gaseous Ta(NH2), name: amidotantalum | ωB97M-V without VV10//ωB97X-D3(BJ) (remark: not checked against measurements) | electronic contribution to the mean static polarizability 13.3 Å3
α-quartz SiO2 in P3221, Zr on Si's site next to interstitial F, charge -1, atom: F with 1 Zr at 2.01 Å and 3 O at 2.49 to 2.56 Å, part of the defect | DFT (r2SCAN) | QTAIM atomic charge of F in the ground state -0.78 e